Simulation summary

Zr₄CaS₈ (C2/m, no. 12) by r2SCAN -> average Bader volume of Ca 14.2 Å3, average Bader volume of Zr 12.8 Å3, average Bader volume of S 31.0 Å3
Al₅ZnY₆ (Cmmm, no. 65) by r2SCAN -> elastic constant C11 144 GPa, elastic constant C12 1.7 GPa, elastic constant C13 54.3 GPa, elastic constant C22 143 GPa, elastic constant C23 53.6 GPa, elastic constant C33 91.6 GPa
Ti₅Cr₅La₈Ca₂O₃₀ (P1̄, no. 2) by r2SCAN+U -> average electron effective mass 2.30 m_0
Cu₂Hf (I4/mmm, no. 139) by r2SCAN -> average Bader volume of Hf 14.4 Å3, average Bader volume of Cu 15.1 Å3